At the r²SCAN level, Zr2Mn3Fe in C2 shows a resistivity × MFP, worst axis of 22.5 ×10⁻¹⁶ Ω m².

At the r²SCAN level, Al₂CePd₂ in No. 129 shows a resistivity × MFP, worst axis of 32.9 ×10⁻¹⁶ Ω m² and a spin polarization of the current of -6 %.

At the r²SCAN level, AuIrZn₂ in No. 139 shows a resistivity × MFP, worst axis of 14.2 ×10⁻¹⁶ Ω m².

According to r²SCAN, Mg₅PdPt₄ in No. 123 has a resistivity × MFP, worst axis of 13.9 ×10⁻¹⁶ Ω m².

At the r²SCAN level, MgZn3Al3 in P63/m shows a resistivity × MFP, worst axis of 10.0 ×10⁻¹⁶ Ω m².

According to r²SCAN, C₂Lu₂Re in No. 62 has a resistivity × MFP, worst axis of 33.0 ×10⁻¹⁶ Ω m².

According to r²SCAN, Ga₃Mg₂Rh in No. 15 has a resistivity × MFP, worst axis of 26.8 ×10⁻¹⁶ Ω m².

At the r²SCAN level, Mg₃Pd₂Pt₂ in No. 12 shows a resistivity × MFP, worst axis of 12.4 ×10⁻¹⁶ Ω m².

At the r²SCAN level, AuInSn in No. 131 shows a resistivity × MFP, worst axis of 14.4 ×10⁻¹⁶ Ω m².

According to r²SCAN, Co2Ni5Pd4 in C2/m has a resistivity × MFP, worst axis of 9.87 ×10⁻¹⁶ Ω m² and a spin polarization of the current of 55 %.

At the r²SCAN level, La₂NiRh₃Si₄ in No. 115 shows a resistivity × MFP, worst axis of 46.8 ×10⁻¹⁶ Ω m².

At the r²SCAN level, HfNiZr₂ in No. 63 shows a resistivity × MFP, worst axis of 22.0 ×10⁻¹⁶ Ω m².

At the r²SCAN level, Ag₂BiIn₂ in No. 127 shows a resistivity × MFP, worst axis of 14.6 ×10⁻¹⁶ Ω m².

According to r²SCAN, Mg4Au3Zn in P4/mmm has a resistivity × MFP, worst axis of 10.5 ×10⁻¹⁶ Ω m².

According to r²SCAN, Au₂NiSc₃Zn₃ in No. 189 has a resistivity × MFP, worst axis of 15.9 ×10⁻¹⁶ Ω m².

At the r²SCAN level, Pb₂TcTh₆ in No. 189 shows a resistivity × MFP, worst axis of 28.4 ×10⁻¹⁶ Ω m².

At the r²SCAN level, CRhV₂ in No. 160 shows a resistivity × MFP, worst axis of 23.7 ×10⁻¹⁶ Ω m².

At the r²SCAN level, La₅Sn₂ in No. 15 shows a resistivity × MFP, worst axis of 37.0 ×10⁻¹⁶ Ω m².

At the r²SCAN level, YMg2Au2 in P21/m shows a resistivity × MFP, worst axis of 22.7 ×10⁻¹⁶ Ω m².

At the r²SCAN level, Al₂Au₃CuZr₂ in No. 156 shows a resistivity × MFP, worst axis of 22.5 ×10⁻¹⁶ Ω m².

According to r²SCAN, FeVZr in No. 38 has a resistivity × MFP, worst axis of 165 ×10⁻¹⁶ Ω m².

At the r²SCAN level, La₄Pt₃ in No. 167 shows a resistivity × MFP, worst axis of 34.8 ×10⁻¹⁶ Ω m².

At the r²SCAN level, ErFe₄Ge₂ in No. 58 shows a resistivity × MFP, worst axis of 22.5 ×10⁻¹⁶ Ω m² and a spin polarization of the current of 44 %.

At the r²SCAN level, In₃Sc₇ in No. 71 shows a resistivity × MFP, worst axis of 47.0 ×10⁻¹⁶ Ω m² and a spin polarization of the current of 22 %.